{"compound": "NH3 adsorbed on F-terminated Si(111), with one F on each top Si atom", "system": "coverage 0.87 per nm², intact", "method": "r²SCAN+rVV10", "remark": "an idealized termination", "shortest non-bonded adsorbate N to surface Si distance [Å]": 2.88, "largest change in N-H bond length on adsorption [Å]": 0.000}